Computed values

InBr3 (space group C2/m), sheet, 1 layer by PBEsol+D3 => cleavage energy 0.24 J/m2
InGa$_3$Se$_3$S (space group Pm, no. 6), two-dimensional structure, 1L by PET-OMat-S+D3(BJ) (machine-learned potential) => cleavage energy 0.32 J/m2
AsP3 (space group Pm), sheet, 3 layers by rVV10 (remark: doubtful) => cleavage energy 0.41 J/m2
NpO$_2$F$_2$ (space group R$\bar{3}$m, no. 166), two-dimensional structure, 2-layer slab by r²SCAN+D3(BJ) => cleavage energy 1.13 J/m2
ordered SnS$_{1.5}$Se$_{0.5}$ (space group Cm, no. 8), two-dimensional structure, 2-layer slab by PET-MAD-S 1.6+D3(BJ) (machine-learned potential) => cleavage energy 0.33 J/m2
Hf$_2$TaS$_4$Se$_2$ (space group C2/m, no. 12), two-dimensional structure, 4-layer slab by rVV10 => cleavage energy 0.42 J/m2
KC$_2$N$_5$H$_4$O$_6$ (space group P1, no. 1), two-dimensional structure, 2-layer slab by r²SCAN+D3(BJ) => cleavage energy 0.56 J/m2
Sc3CF3 (space group R-3), sheet, 2 layers by rVV10 => cleavage energy 0.45 J/m2